1. Zn2AuMg in P63mc: GGA-PBEsol energy of formation -0.32 eV per atom
2. TbLiCs2Cl6 in Fm-3m: r2SCAN+rVV10 energy of formation -2.54 eV per atom
3. Ag4LiSb in Cmmm: r²SCAN energy of formation -0.13 eV per atom
4. LiCdBO3 (lithium cadmium borate) in P-1: r2SCAN+rVV10 energy of formation -2.17 eV per atom